acid dissociation [InF(H₂O)₅]²⁺ ⇌ [InF(OH)(H₂O)₄]⁺ + H⁺ in water; ωB97M-V/C-PCM//B3LYP-D4 with no outer waters and a literature proton hydration energy (remark: the same calculation in ωB97M-V/SMD missed its lab check); pKa (25 °C) -4.2
t-phase HfO₂ (space group P42/nmc) with 3.12 cation% Ca and 6.25 cation% Nb, relaxed lattice parameters and positions (zero stress), one Hf₂₉Nb₂CaO₆₄ SQS, no configurational averaging; DFT-HSE06 (remark: not checked against measurements; the tetragonal cell is distorted, and is tetragonal only on average); mean electronic dielectric constant 4.50
single Ru adatom on Si0.5Ge0.5(100)-(2×1), with one H on each dimer atom, not restricted to non-reactive adsorption; r2SCAN+rVV10 (remark: this method missed its lab check; an atom lies within the surface; it reacts with the surface, and a lower structure may well be missing); energy required to remove the adatom from the surface to vacuum as a free atom 4.12 eV
gas-phase dissociative ionization e⁻ + TeEtF → TeEt + F⁺ + 2 e⁻; CCSD(T)//ωB97X-D3(BJ) (remark: not checked against measurements); thermodynamic threshold energy at 0 K 20.93 eV
a-SiO₂ with an OH site density of 4.1 sites/nm², tetrakis(dimethylamido)hafnium adsorbed on a full inhibitor layer of bis(dimethylamino)dimethylsilane (bound by SiMe2(NMe2)2 + H* → SiC4H12N* + C2H7N; 2.1 per nm²), 1.45 nm² periodic slab model; HSE06-D3(BJ)//r2SCAN+rVV10 (remark: not checked against measurements; one patch of a glass that a learned potential made; the slab has a lower form); molecular adsorption energy, E(surface + molecule) − E(surface) − E(molecule) -0.76 eV
amorphous In-Ga-Zn oxide (In:Ga:Zn = 2:1:3), O atom (bonded to 2 In and 2 Zn; 2.82 Å from the defect) at interstitial H (charge -1; as a hydroxyl; nearest metals Ga at 2.4 Å, Zn at 2.5 Å, Zn at 2.5 Å, In at 2.5 Å and Zn at 2.6 Å); HSE06 on r2SCAN geometries (remark: such values missed their lab check; a learned potential made the glass; it may ionize in a larger cell; metals trap two of the electrons, and in HSE06 such forms are almost never as stable as charge +1; includes a lasting rearrangement of the glass); ¹⁷O quadrupolar coupling constant C_Q 2.88 MHz
gas-phase dissociative ionization e⁻ + Ga(acac)2 → Ga(acac) + acac⁺ (rearranged) + 2 e⁻, acac: acetylacetonato; r2SCAN-D4//ωB97X-D3(BJ) (remark: not checked against measurements); thermodynamic threshold energy at 0 K 10.62 eV
a-HfO₂ with an OH site density of 6.7 sites/nm², tetrakis(dimethylamido)hafnium adsorbed on a full inhibitor layer of butanethiol (bound by BuSH + OH* → C4H9S* + H2O; 3.3 per nm²), 1.19 nm² periodic slab, gas held at 10 Pa; transition-state theory on rev-vdW-DF2//r2SCAN+rVV10 (remark: not checked against measurements; one patch of a glass that a learned potential made; with estimated vibrations); common logarithm of the fraction of sites occupied by the intact molecule at equilibrium at 250 °C, disregarding reactions -8.7
aluminium nitride, As incorporated on the Al sublattice, charge +1, spin 1/2, about Cs symmetry, nucleus: As with 4 N at 1.92 to 2.04 Å, part of the defect, 2.04 Å from the atom with the most spin; DD-PBE0 on HSE06 geometries (remark: this charge is never the stable one; the isotropic part lacks core polarization); ⁷⁵As isotropic hyperfine coupling constant a_iso 5552 MHz; axial hyperfine interaction parameter b for ⁷⁵As (where A∥ = a + 2b) 18.5 MHz
amorphous Si₃N₄ surface with 4.3 NH₂ nm⁻² and 4.3 NH nm⁻², reaction N-H* + Ru(EtCp)2 → N-Ru(EtCp)* + EtCpH (Ru(EtCp)2 = bis(ethylcyclopentadienyl)ruthenium), 1.16 nm² periodic slab, gas held at 10 Pa; transition-state theory on ωB97M-V//r2SCAN+rVV10 (remark: r2SCAN+rVV10 missed its lab check on sticking probabilities; a higher saddle may lie on the way; a lower path may exist; its edge-sharing tetrahedra may be unusually reactive; one patch of a glass that a learned potential made; the slab has a lower form); log10(k_rev/s⁻¹) at 250 °C 8.1; decadic logarithm of the reaction probability per incident molecule at 250 °C -24.2
the reaction BHF* → BF* + H* on Mo(110); rev-vdW-DF2; B-H bond length in the transition state (breaking bond) 1.61 Å; transition-state imaginary-mode wavenumber with immobile slab atoms, sign dropped 241 cm⁻¹; net adsorbate charge at the transition state from Bader analysis -0.71 e; ZPE correction to the forward barrier -0.07 eV
α-aluminium oxide, Nb incorporated on the Al sublattice, +2 charge state, 1 × 10²⁰ defects per cm³, excluding phonon scattering by free carriers; r2SCAN + T-matrix and Boltzmann transport (remark: this method missed its lab check on dopants that give free carriers; the defect's scattering is probably a little low; may not be converged in the phonon mesh); phonon thermal conductivity normal to the c-axis at 300 K 27.9 W/(m K); c-axis lattice thermal conductivity κL at 300 K 28.5 W/(m K)
isolated Ru adatom at the B-type step of Ru(0001), triangular microfacet, with every third step-edge site occupied by Zn; DFT-PBEsol (remark: the same calculation in r2SCAN+rVV10 missed its lab check on metal adatoms; functionals disagree on its spin; the added element's arrangement is assumed); adatom binding energy at the foot of the step, relative to the free atom (negative if bound) -6.812 eV
a-InGaZnO₄ cooled at a rate of 270 × 10¹² K/s, O atom (neighbours Ga at 1.86 Å (which has 4 O), In at 2.15 Å (6 O), In at 2.35 Å (6 O), In at 2.45 Å (6 O)), undefected host, quenched structure no. 1; DFT-r2SCAN (remark: not checked against measurements; a learned potential made the glass); initial-state ΔBE(O 1s) vs. the O mean in the defect-free film 0.21 eV
bare Cu(111), reaction [C4H10N]* + Hf(NMe2)4 → NMe2* + [C4H10N]Hf(NMe2)3 (Hf(NMe2)4 = tetrakis(dimethylamido)hafnium) at a full inhibitor layer of butylamine (bound by BuNH2 → C4H10N* + ½ H2; 6.1 per nm²), less one molecule per cell,, 1.48 nm² cell, gas at 10 Pa; transition-state theory on optB88-vdW//r2SCAN+rVV10 (remark: not checked against measurements; a higher saddle may lie on the way; an inhibitor lifts off the surface, over an unknown barrier; from a constrained structure, not a true saddle; includes a rearrangement of the surface; the top may be a constrained point on the way into the layer; with estimated vibrations); log10(net TOF / s⁻¹) at 150 °C, without competing reactions -16.4; log10(net TOF / s⁻¹) at 250 °C, without competing reactions -14.3; log10(net TOF / s⁻¹) at 350 °C, without competing reactions -12.8
clean (100) surface of silicon with p(2×2) ordering of buckled dimers, surface Si atom (bonded to 3 Si, and to Al of the adsorbate; 0.1 Å below the adsorbate-free surface's top heavy atom; one of 2 alike) beside reacted AlHMe2 (split into CH4Al (on Si) and CH3 (on Si)), adsorbed at an areal density of 0.85/nm²; r2SCAN on r2SCAN+rVV10 geometries (remark: other products may be lower); ground-state Bader charge of Si -0.28 e; QTAIM charge of Si in the presence of the core hole, including the hole's charge -1.36 e; difference between the highest and lowest initial-state Si 2p3/2 shifts of like atoms 0.10 eV
(Gd, Nb):HfO₂, antipolar orthorhombic Pbca, Gd/(all cations) = 12.5%, Nb/(all cations) = 12.5%, relaxed lattice parameters and positions (zero stress), one Hf₂₄Gd₄Nb₄O₆₄ SQS, no configurational averaging; DFT-r2SCAN (remark: not checked against measurements); shortest pseudocubic lattice parameter 5.039 Å; intermediate edge length of the pseudocubic cell 5.100 Å; maximum pseudocubic lattice parameter 5.254 Å
H* + Ta(CH₃)Cl₄* → CH₄* + TaCl₄* on Al-terminated Al₃Ta(110); rev-vdW-DF2 (remark: this method puts whole depositions too far uphill; the program warned about an electronic state); ΔrE for separately adsorbed species -1.34 eV
unsupported (100) thin film of β-phase (C2/m) Ga₂O₃ with a thickness of 6 cation layers, indexed on a 12.2 × 3.0 × 5.8 Å cell, 2×1 cell, with 1 × (O added as a peroxide) on each face per 35 Å² cell; r2SCAN+rVV10 (remark: the same calculation in HSE06 missed its lab check; the k-mesh can miss a band edge); ionisation energy from the bulk band edge (mean of both faces) 7.95 eV
•C≡Si3 center with Cl added close to the SiO₂/4H-SiC{0001} interface, C-face (000-1) 4H-SiC under study at interface 2 with SiO₂, defect depth 0.9 Å in the 4H-SiC; HISS (remark: one site in one model; the site was built around H, so may be tight; a lower structure may be missing; not checked against measurements); energy of the passivation reaction with atoms taken from or returned to Cl₂ molecules, for a Fermi level in the middle of the 4H-SiC band gap (negative when exothermic) -1.04 eV; passivation reaction energy (negative if exothermic) from HCl, releasing 1/2 H2 (Fermi level at mid-gap of 4H-SiC) -0.02 eV
H atom transfer from adsorbed CH₃CH₂CHC to the Si-terminated C54-TiSi₂(111) surface, leaving CH₃CHCHC*; RPBE//rev-vdW-DF2; activation energy (Ea) relative to the adsorbed reactant state 1.22 eV
unsupported 3-cation-layer ZrO₂ (100) slab cleaved from the monoclinic P21/c phase, clean surface; r2SCAN+rVV10 (remark: not checked against measurements); surface energy σ (mean of both faces) 2.31 J/m²; E − E(bulk monoclinic P21/c) 1329.9 meV per cation; unsigned vacuum potential jump ΔV_vac between opposite faces 1.17 eV
H-covered GaN(000-1), neutral O atom on N's site, H on three top atoms in four, 1.05 nm² cell; HSE06-D3(BJ)//r2SCAN+rVV10 (remark: r2SCAN+rVV10 missed its lab check; its electronic state is in doubt; the polar slab has an unscreened field); segregation energy from the fifth atomic layer to the top atomic layer (a covered site) (negative if favourable) 0.80 eV; segregation energy from the fifth atomic layer to the top atomic layer (a threefold site) (negative if favourable) -0.93 eV; segregation energy, E(atomic layer 3) − E(atomic layer 5) -0.05 eV
gallium(III) nitride, defect pair of a Ga monovacancy and Fe incorporated on the Ga sublattice, charge -2, spin 3, about C1 symmetry, nucleus: Ga with 4 N at 1.86 to 1.98 Å, 3.13 Å from the atom with the most spin, mean of 2 alike; DD-PBE0 on HSE06 geometries (remark: the isotropic part lacks core polarization); A_iso(⁶⁹Ga) 14.3 MHz; dipolar hyperfine coupling T(⁶⁹Ga) (A∥ = A_iso + 2T) 1.51 MHz